Compound & Space group & System & Method & Surface formation energy [J m⁻²] \\
\hline
Al2PAs & R3m & (11-20) surface, 7.9 Å film & PET-OMat-S (machine-learned potential) & 0.76 \\